* amorphous In-Ga-Zn-O (In:Ga:Zn = 3:1:1), O atom (of a hydroxyl; neighbours Zn at 1.94 Å (which has 4 O), In at 2.29 Å (5 O), In at 2.33 Å (6 O); H at 0.969 Å; 0.97 Å from the defect) at interstitial H (charge +1; as a hydroxyl; nearest metals Zn at 2.3 Å, Zn at 2.5 Å, In at 2.6 Å, In at 2.8 Å and In at 2.8 Å): DFT (r2SCAN) (remark: such values missed their lab check; a learned potential made the glass; includes a lasting rearrangement of the glass) ¹⁷O QCC (C_Q) -6.39 MHz, electric field gradient asymmetry parameter 0.69
* a-Ga-Zn-O (cation ratio Ga:Zn = 2:1), O atom (bonded to 2 Ga and 1 Zn; 3.41 Å from the defect) at interstitial H (charge -1; as H on metal; nearest metals Zn at 1.7 Å, Zn at 1.7 Å, Ga at 2.5 Å, Ga at 3.1 Å and Ga at 3.3 Å): LAK on r2SCAN geometries (remark: such values missed their lab check; a learned potential made the glass; usually not the lowest form at this charge; includes a lasting rearrangement of the glass) ¹⁷O QCC (C_Q) 5.01 MHz
* amorphous In-Ga-Zn-O (In:Ga:Zn = 1:3:6), O atom (bonded to 1 Ga and 2 Zn at 1.82 to 1.91 Å), sample 7, generated by quenching, no defect introduced: LAK on r2SCAN geometries (remark: such values missed their lab check; a learned potential made the glass) ¹⁷O QCC (C_Q) 4.71 MHz
* a-Ga-Zn-O (cation ratio Ga:Zn = 1:1), O atom (bonded to 1 Ga and 2 Zn at 1.84 to 1.99 Å), sample 5, generated by quenching, no defect introduced: LAK on r2SCAN geometries (remark: such values missed their lab check; a learned potential made the glass) ¹⁷O QCC (C_Q) 4.23 MHz